DFT (r2SCAN) predicts that N on S's site next to Ti on Mo's site in 2H-MoS2 (P63/mmc) (2H polytype, at the measured lattice, charge -1, Cs symmetry, local vibrational mode: the 4th highest of 5, mostly of atoms other than the defect's N, in a phonon gap) (remark: its lab check passed, but had no case like this) has a harmonic frequency of 273 cm-1 and a harmonic LVM frequency (defect nitrogen as ¹⁵N instead of ¹⁴N) of 272 cm-1.